Computed values

Crystal	Space group	Case	Functional	Remark	Result
rutile CrO2 (100) surface	-	8.8 Å slab	PBEsol	-	average nearest-neighbor distance 1.824 Å; film thickness t from the outermost nuclear positions 8.408 Å; shortest interatomic distance d_min 1.762 Å
orthorhombic In2AlGaAsSb3	Amm2	Ga-site Cd, substitution level 1/4	PBE	doubtful: it includes the strain energy of another functional's geometry	energy of substitution 0.35 eV
rhombohedral YBiGa2O6	R3	-	PBE	-	electron effective mass 0.67 m_0
Ta5Nb3C2N2	Pm	-	LDA	doubtful: it includes the strain energy of another functional's geometry	E_f -0.85 eV atom⁻¹
rhombohedral InCu3O2 (0001) surface	R-3m	13.0 Å slab	RPBE	-	valence band maximum below the vacuum level 4.08 eV
β-NaS (11-20) surface	P6_3/mmc	4.5 Å slab	HSE06@PBE	-	valence band maximum below the vacuum level 4.56 eV
monoclinic Al6AsP2Sb3 (010) surface	Cm	18.6 Å slab	PET-OMAD-S (machine-learned potential)	-	specific surface energy 0.61 J m⁻²
rhombohedral PbMnI4	R-3m	I-site Cl (next to 3 Mn), substitution level 1/16	optB86b-vdW+U	-	net spin magnetic moment per cell 20 μ_B; maximum spin magnetic moment on a single atom 4.626 μ_B